Computed values

compound; symmetry; theory; bulk modulus B_0 [GPa]
Pd3Bi2S2; No. 199; r2SCAN+rVV10; 78
ZrBe16Ge15As32; No. 81; r²SCAN; 76
Y5Ir2Au; I4/mcm; r²SCAN; 76
Zn(C4H6N2)(HPO3); No. 19; r2SCAN+rVV10; 20